DFT results

Within PBEsol + defect scattering theory, N at an interstitial site (Nᵢ) in cubic ruthenium aluminide [Pm3̄m] (remark: not checked against measurements) is found to have a Δρ0/c in the dilute limit of 3.93 μΩ cm per at.%.
Within r2SCAN + defect scattering theory, Ge on Si's site in NiSi2 [Fm-3m] (remark: not checked against measurements; the real crystal may never be dilute in its defects; may not be converged with the cell's size) is found to have a Δρ0/c in the dilute limit of 1.05 μΩ cm per at.%.